DFT results

DFT-r2SCAN run on Bi2Fe2Ni2O9 (#14) finished: net magnetic moment = 0.0 μB/atom
PET-OMat-S (machine-learned potential) run on 2H-ScCuO2, +1.6% isotropic strain within the (0001) plane finished: energy relative to the unstrained cell = 4.608 meV/atom, mean in-plane stress, positive in tension = 3.444 GPa
DFT-PBEsol run on Li2NbBiO6 (#146), -1.6% axial strain in the [1-100] direction (remark: doubtful) finished: hole mass (harmonic mean over directions) = 1.785 m_e
DFT (LDA) run on La2FeAlO6 (#225) finished: lattice constant a = 7.478 Å, density = 7.253 g/cm³, mean distance to the nearest neighbour = 2.019 Å
DFT-PBEsol run on Cd2SnGeAs4 (#39) finished: formation energy = 0.0 eV/atom
PBE0@PBE run on ZnPbO2 (#99), at a pressure of 3 GPa finished: computed band gap = 3.2 eV
DFT-r2SCAN run on Sc2CO (#166), -0.8% isotropic strain within the (0001) plane finished: volume = 12 Å³/atom
SCAN run on Si5C (P3m1) finished: density of states within about 0.2 eV of the Fermi level = 0.051 states/eV per atom
DFT-PBEsol run on CaPbF4 (#166), ε_biax = +2% in the (0001) plane, all other strains zero finished: mean distance to the nearest neighbour = 2.415 Å, shortest distance from Ca to its first shell of neighbours = 2.339 Å, longest distance from Ca to its first shell of neighbours = 2.466 Å
DFT-PBE run on SiSn (#186) finished: elastic constant C44 = 29.92 GPa, Poisson's ratio (Hill average) = 0.228, Vickers hardness (empirical estimate) = 5.591 GPa, longitudinal speed of sound in a polycrystal = 4.906 km/s, transverse speed of sound in a polycrystal = 2.913 km/s, elastic Debye temperature = 316.5 K
vdW-DF-C09 run on HfTiGe2 (#65) finished: volume = 17 Å³/atom
DFT-PBE run on EuBaHfTiO6 (#216) finished: volume = 13 Å³/atom
DFT-PBEsol run on K2PtC2 (#164) finished: lowest optical phonon at the zone centre (negative if imaginary) = 54.40 cm⁻¹
GFN1-xTB (tight binding) run on MoS2, sheet finished: mean electron effective mass = 0.53 m_e
DFT-PBEsol run on LaNi2Zn (P63/mmc), +1.5% biaxial strain in the (10-10) plane finished: density of states within about 0.4 eV of the Fermi level = 0.672 states/eV per atom
PET-OMAD-S (machine-learned potential) run on Na2Au2PbGe (#8), +4.5% isotropic strain within the (001) plane finished: energy relative to the unstrained cell = 17.30 meV/atom, mean in-plane stress, positive in tension = 2.689 GPa